DFT results

Crystal  System  Functional  Remark  Result
amorphous SiO2 dried to 1.4 free OH per nm², with strained Si atoms exposed  tetrakis(dimethylamido)hafnium adsorbed on a full inhibitor layer of butanethiol (bound by BuSH → C4H9S* + H*; 0.7 per nm²), 1.45 nm² periodic slab model  r2SCAN+rVV10  one patch of a glass that a learned potential made; the slab has a lower form  shortest Hf–O distance between the molecule and the surface (Hf in the molecule, O in the surface) 2.22 Å; shortest N–Si distance between the molecule and the surface (N in the molecule, Si in the surface) 1.84 Å; vertical position of the precursor's Hf atom relative to the topmost non-hydrogen atom of the unperturbed layer, positive above 1.2 Å; adsorbate net charge from Bader analysis 0.04 e
Mo native oxide, modeled as a-MoO3 with 4.1 OH/nm²  tetrakis(dimethylamido)hafnium adsorbed on a full inhibitor layer of aniline (bound by aniline + OH* → C6H6N* + H2O; 2.7 per nm²), 1.46 nm² periodic slab model  r2SCAN+rVV10  one patch of a glass that a learned potential made  shortest Hf–O distance between the molecule and the surface (Hf in the molecule, O in the surface) 2.17 Å; vertical position of the precursor's Hf atom relative to the topmost non-hydrogen atom of the unperturbed layer, positive above -1.3 Å; adsorbate net charge from Bader analysis 0.87 e
amorphous TiO2 surface with an OH density of 4.1 nm⁻²  tetrakis(dimethylamido)hafnium adsorbed on a full inhibitor layer of ethanol (bound by EtOH + OH* → C2H5O* + H2O; 4.1 per nm²), less one molecule per cell,, 1.46 nm² periodic slab model  r2SCAN+rVV10  one patch of a glass that a learned potential made  shortest Hf–O distance between the molecule and the surface (Hf in the molecule, O in the surface) 2.46 Å; minimum Hf(molecule)–O(inhibitor) distance 2.26 Å; shortest N–Ti distance between the molecule and the surface (N in the molecule, Ti in the surface) 2.12 Å; vertical position of the precursor's Hf atom relative to the topmost non-hydrogen atom of the unperturbed layer, positive above -0.6 Å; adsorbate net charge from Bader analysis 0.17 e
amorphous Ta2O5 surface with an OH density of 4.7 nm⁻²  trichloro(cyclopentadienyl)hafnium adsorbed, 1.27 nm² periodic slab model  r2SCAN+rVV10  includes a surface proton's move; one patch of a glass that a learned potential made; the slab has a lower form  shortest Hf–O distance between the molecule and the surface (Hf in the molecule, O in the surface) 1.99 Å; shortest Cl–H distance between the molecule and the surface (Cl in the molecule, H in the surface) 1.95 Å; maximum Hf-Cl bond elongation upon adsorption 10 %; adsorbate net charge from Bader analysis -0.07 e